Calculated properties

Within HSEsol, the (11-20) facet of KCrS2 [P-3m1] (thickness t = 5.4 Å) is found to have a magnetic moment of 0.58 μB per atom.
Ca3CePd4 [P4/mmm] was studied in PBEsol, where its magnetic moment equals 0.07 μB per atom.
Within PBEsol, the (100) surface of CaMnF6 [C2/m] (3.9 Å film) is found to have a magnetic moment of 0.38 μB per atom.
A two-dimensional crystal of HfVS2Se2 [Cm] (2 ML) was studied in HSE06+D3(BJ), where its magnetic moment equals 0.19 μB per atom.
The (100) facet of ScMnPt2 [I4/mmm] (thickness t = 4.1 Å) was studied in TM, where its magnetic moment equals 1.16 μB per atom.
Within r²SCAN+rVV10, the (001) facet of VCr2Pt8 [Immm] (thickness t = 11.5 Å) is found to have a magnetic moment of 0.63 μB per atom.
A (11-20) film of MnCuGa (about 8 Å thick, with Li for the outermost Cu) was studied in r2SCAN, where its magnetic moment equals 1.21 μB per atom.
The (100) surface of CaMnIrGe2 [I-4m2] (6.0 Å film) was studied in r²SCAN+rVV10, where its magnetic moment equals 0.74 μB per atom.